{"compound": "PdAu2Sn2", "space_group": "C2/c, monoclinic", "system": "neutral vacancy on the gold sublattice, 30-site supercell", "method": "r²SCAN", "mean outward shift of the defect site's first shell of neighbours [Å]": -0.137, "largest shift of a host atom [Å]": 0.669}
{"compound": "Pt4Pd3Ni", "space_group": "C2/m, monoclinic", "system": "neutral palladium-on-platinum antisite (next to 1 Ni, 7 Pd and 4 Pt), 32-site supercell", "method": "r²SCAN", "mean outward shift of the defect site's first shell of neighbours [Å]": 0.003, "largest shift of a host atom [Å]": 0.057}